Simulation summary

HSE06 predicts that an Ag-on-Si substitution (AgSi) in 4H-silicon carbide (4H polytype, charge -2, spin 1/2, on the hexagonal site of Si, about C1 symmetry, nucleus: Si with 4 C at 1.83 to 1.90 Å, 4.94 Å from the atom with the most spin) has a Voronoi atomic spin population ρ of 0.016 electrons, a s-projected spin magnetization within the atom's PAW sphere of -0.002 electrons, a p-orbital spin population in the atom's PAW sphere of -0.002 electrons and an atomic d spin population ρ_d (PAW sphere) of 0.010 electrons.
DD-PBE0 on HSE06 geometries gives a pair made of a W-on-Hf substitution and H in an interstitial position (W_Hf–H_i) in monoclinic hafnium oxide (charge +1, spin 1, about C1 symmetry, nucleus: Hf with 7 O at 2.04 to 2.25 Å, 3.36 Å from the atom with the most spin, the higher in isotropic coupling's size of 2 such) a Voronoi atomic spin population ρ of 0.005 electrons.